First-principles data

cubic CsFeO₂, temperature: 300; self-consistent phonons (a learned potential corrected by r2SCAN+U, on DFT's structure as the potential relaxed it when warm); static frequency of the softest supercell mode at room temperature from SCPH with a machine-learned potential corrected to r2SCAN+U: -63 cm⁻¹; SCPH static frequency of the lowest cell-doubling mode at room temperature with a machine-learned potential corrected to r2SCAN+U: -63 cm⁻¹; static frequency of the lowest Γ-point optical phonon at room temperature (SCPH, r2SCAN+U-corrected potential): -59 cm⁻¹; degree of anharmonicity σ at room temperature (SCPH, potential corrected to r2SCAN+U): 0.42; σ (anharmonicity, no ZPM, 300 K, SCPH, r²SCAN+U-corrected potential): 0.48